Computed values

infinite-layer SrCuO$_{2}$ (+1.5% [001] uniaxial strain) was studied in GGA-PBEsol, where its volume equals 13.2 Å³ per atom.

Ta$_{7}$W (R$\bar{3}$m) was studied in HSE (remark: doubtful: it includes the strain energy of another functional's geometry), where its formation energy per atom equals -0.03 eV per atom.

Ag$_{8}$In$_{3}$Sn (R3m) ([0001] axis strained by +3%, remaining dimensions unchanged) was studied in r²SCAN, where its ⟨d$_{NN}$⟩ equals 2.936 Å, its shortest In nearest-neighbour distance equals 3.227 Å and its maximum first-shell bond length around indium equals 3.490 Å.

Pt5InGe (P4/mmm) was studied in HISS, where its density of states N(E) averaged over approximately E$_{F}$ ± 0.2 eV equals 0.314 states/eV per atom, its modulus of rigidity (Hill average) equals 80.88 GPa, its E$_{Hill}$ equals 216.4 GPa, its elastic stiffness coefficient c$_{11}$ equals 304.6 GPa, its elastic stiffness coefficient c$_{12}$ equals 202.1 GPa and its elastic stiffness coefficient c$_{13}$ equals 170.3 GPa.